Simulation summary

formula & symmetry & case & method & remark & result \\
\hline
AgIn$_3$Sb$_2$Te$_2$ & P$\bar{4}$m2 & - & BLYP & - & energy of formation -0.30 eV per atom \\
Ti$_4$WV$_3$C$_4$ (titanium tungsten vanadium carbide) & R3m & - & DFT-PBEsol & without LO-TO splitting & top optical phonon 750 cm⁻¹ \\
Al$_3$Cu$_3$NbTa & P4mm, no. 99 & - & DFT-PBEsol & - & bulk modulus 147 GPa \\
Zn-Cu-Al compound ZnCuAl & Ama2 & - & DFT-HSE06 & - & energy of formation -0.10 eV per atom \\
V-Cr-Ir-Mn compound VCrIr$_3$Mn$_3$ & P$\bar{6}$m2 & ε_[11$\bar{2}$0] = +1%, uniaxial & DFT-r2SCAN & without LO-TO splitting & top optical phonon 280 cm⁻¹ \\
La$_3$BiSe$_3$ (lanthanum bismuth selenide) & C2/m & - & r2SCAN+D3(BJ)-ATM & - & volume 36.3 Å³ per atom \\
ordered HgS$_{0.25}$Se$_{0.5}$Te$_{0.25}$ & Amm2 & - & MS0 & doubtful: it includes the strain energy of another functional's geometry & energy of formation -0.19 eV per atom \\
Sc2HfN3 & Immm & - & DFT-HSE06 & - & elastic Debye temperature 727.1 K \\
LaNi$_2$PC & Cmcm & - & MACE-MPA-0 (machine-learned potential) & - & lowest optical phonon at the zone centre (negative if imaginary) 94.44 cm⁻¹ \\
BiSbTe2Br2 & Pm & - & AFQMC & - & cohesive energy 2.606 eV/atom \\
ordered Mg$_{0.5}$Zn$_{0.5}$Te & R3m & - & r2SCAN+rVV10 & doubtful: it includes the strain energy of another functional's geometry & energy of formation -0.76 eV per atom \\
Lu2Ru3Pt & R-3m & on the lattice of La2Ru3Pt & DFT-r2SCAN & without LO-TO splitting & top optical phonon 200 cm⁻¹ \\
Sr$_3$SeTe$_2$ & C2/m & - & DFT-PBEsol & - & static permittivity 11.7 \\
rock salt barium telluride & Fm$\bar{3}$m & - & M08-HX & - & theoretical band gap 4.27 eV \\
TaW2Mo & Immm & at 4 GPa & DFT-r2SCAN & without LO-TO splitting & top optical phonon 260 cm⁻¹ \\
KNaCdO$_2$ (potassium sodium cadmium oxide) & C2/m & at the lattice parameters of RbNaCdO$_2$ & DFT-HSE06 & - & mean distance to the nearest neighbour 2.338 Å; mean distance from the K site to its 5 nearest neighbours 2.959 Å \\
calcium fluoride & Fm$\bar{3}$m & ε_[111] = -2.25%, uniaxial & DFT-r2SCAN & - & energy relative to the unstrained cell 2.376 meV/atom; uniaxial stress, positive in tension -2.277 GPa \\
Sc-Mn-Co-Sn compound Sc$_2$MnCo$_2$Sn & P$\bar{3}$m1 & - & MACE-MPA-0 (machine-learned potential) & - & energy of formation -0.28 eV per atom \\
In4NAs3 & Amm2 & - & DFT-r2SCAN & without LO-TO splitting & top optical phonon 438 cm⁻¹ \\
Hf-Ga-Al compound HfGa$_2$Al$_3$ & P$\bar{4}$m2 & - & SevenNet-0 (machine-learned potential) & - & energy of formation -0.23 eV per atom \\
strontium metasilicate & P2$_1$2$_1$2$_1$ & - & TASK & - & mean electron mass 0.48 electron masses \\
Hf$_2$CuH$_2$ (hafnium copper hydride) & I4/mmm & - & DFT-r2SCAN & - & density 11.76 g/cm³; mean distance to the nearest neighbour 2.205 Å; lattice constant a 3.199 Å; lattice constant c 11.65 Å; mean distance from the Cu site to its 20 nearest neighbours 3.081 Å \\
HfTi$_2$AlB (hafnium titanium aluminum boride) & P4/mmm & - & DFT-HSE06 & - & lowest optical phonon at the zone centre (negative if imaginary) 168.0 cm⁻¹ \\
ordered Ni$_2$Sn$_{0.5}$Si$_{0.5}$O$_4$ & F$\bar{4}$3m & P = 2 GPa & LDA+U & - & net moment 0.57 μB per atom \\
YPb$_2$BiO$_6$ (yttrium lead bismuth oxide) & C2/m & - & MGGAC & - & hole mass (harmonic mean over directions) 1.401 m_e \\
B2 cobalt aluminide & - & +3% (111) biaxial strain & MS2 & - & volume 11.9 Å³ per atom \\
La-Au compound La$_3$Au & P4/mmm & - & DFT-PBEsol & - & bulk modulus 37 GPa \\
Zr-Cr compound Zr$_7$Cr & Cmmm & at the lattice parameters of Ta$_7$Cr & SevenNet-0 (machine-learned potential) & without LO-TO splitting & top optical phonon 188 cm⁻¹ \\
tungsten diphosphide & Cmc2$_1$ & +2% (100) biaxial strain, out-of-plane dimension fixed & DFT-r2SCAN & - & lowest optical phonon at the zone centre (negative if imaginary) 151.6 cm⁻¹ \\
LaAl$_3$C$_3$ (lanthanum aluminum carbide) & P6$_3$/mmc & - & DFT-PBEsol & without LO-TO splitting & top optical phonon 784 cm⁻¹ \\
SrCa3N2F2 & R-3m & - & DFT-HSE06 & - & bulk modulus 69 GPa \\
SnGeSb$_2$Se$_5$ & R3m & - & rVV10 & doubtful: the gap is so narrow that the bands may be crossed or inverted & theoretical smallest direct gap 0.154 eV \\